| Compound | Case | Theory | Remark | Energy of the heaped or upright form less the flat-lying form [eV] |
|---|---|---|---|---|
| supported Nb cluster of 5 atoms on α-SiO2(101) (cristobalite) with 4.9 single SiOH/nm² | prior to any reaction with the substrate | r²SCAN+rVV10 | this method missed its lab check; may include a change of the surface itself; rests on an intact structure that is metastable against reacting with the surface; the flat form isn't level | -1.78 |
| a 6-atom Al cluster on β-Si3N4(10-10) with 4.5 NH2 and 4.5 NH per nm² | unreacted with the surface | HSE06+D3(BJ)//r²SCAN+rVV10 | the same calculation in r2SCAN+rVV10 missed its lab check; the flat form isn't level | -0.77 |
| a 4-atom Ta cluster on monolayer MoSe2 | unreacted with the surface | HSE06+D3(BJ)//r²SCAN+rVV10 | the same calculation in r2SCAN+rVV10 missed its lab check; rests on an intact structure that is metastable against reacting with the surface; the program warned about an electronic state; the flat form isn't level | -1.36 |
| Pd6/MoS2 monolayer, freestanding, with 1 in 16 top S atoms vacant | prior to any reaction with the substrate | r²SCAN+rVV10 | this method missed its lab check; the flat form isn't level | -0.81 |